Simulation summary

r2SCAN+rVV10 run on clean GaN(0001) surface with gallium adatoms in a (2×2) arrangement, neutral Sb atom on N's site, 1.05 nm² cell finished: sixth-layer Sb Bader charge = -0.69 e